DFT results

formula; space group; method; colour CIELAB (L*); colour CIELAB (a*); colour CIELAB (b*); colour CIELAB (C*)
Ba3Au2Al2; Immm; DFT-r2SCAN; 80; -1; 12; 12
Ca2Ni3ZnP4; P-4m2; DFT-r2SCAN; 65; 9; 1; 9
Ca4Ga2Si5; #10; DFT-r2SCAN; 75; -5; -1; 5
Ni5Al3; #55; DFT-r2SCAN; 81; -1; 10; 10
MgPdPt6; #123; DFT-r2SCAN; 88; -1; 5; 5
La2ZnIn3; #25; DFT-r2SCAN; 76; 4; 4; 5
ordered Cu3Ge0.25Si0.75; #123; DFT-r2SCAN; 90; 0.00; 23; 23
CuBe2; Fd-3m; DFT-r2SCAN; 73; 7; 1; 7
NbPd6Ga; #123; DFT-r2SCAN; 84; -5; 0.00; 5
YPd4In8; #139; DFT-r2SCAN; 82; -1; 2; 2
Tm3Pt4; #148; DFT-r2SCAN; 79; -2; 5; 6
Hf4InC3; #194; DFT-r2SCAN; 76; 1; 5; 6
Sc6P2O; P21/c; DFT-r2SCAN; 70; 0.00; 10; 10
ScMgCuAg; #216; DFT-r2SCAN; 75; 0.00; 7; 7
Mg2HfRh4Sn; #123; DFT-r2SCAN; 77; -1; 3; 4
LaNi6Cu6; #71; DFT-r2SCAN; 80; 0.00; 3; 3
MgPtAgZn; #216; DFT-r2SCAN; 91; -1; 31; 31
NbWMo; #12; DFT-r2SCAN; 80; 3; -1; 3
HoTiSi; P4/nmm; DFT-r2SCAN; 75; 2; -4; 4
La3Ge5; Cmcm; DFT-r2SCAN; 75; -2; -3; 4
ordered Hf0.5Zr0.5In; #65; DFT-r2SCAN; 74; 1; 2; 2
Zr2AsPS2; Imm2; DFT-r2SCAN; 72; -4; 0.00; 4
Pt3InO6; #65; DFT-r2SCAN; 64; 1; 2; 3
TaNbSe; #129; r²SCAN+rVV10; 75; 1; 8; 8
La2IrPdSi4; #38; DFT-r2SCAN; 74; 1; 5; 5
Ca3La3Ge4; #38; DFT-r2SCAN; 75; 0.00; 0.00; 0.00
Pt3RhTe8; #166; r²SCAN+rVV10; 76; -1; 3; 3
Ta4WRh; #123; DFT-r2SCAN; 82; 1; 6; 6
In2AsSe; P4/mmm; DFT-r2SCAN; 71; 1; -10; 10
BaSr2Al2Sn2; #71; DFT-r2SCAN; 72; 0.00; -3; 3
Sr2InSbP; #11; r²SCAN+rVV10; 63; 6; -6; 8
PtCuGa; #156; DFT-r2SCAN; 79; 4; 4; 6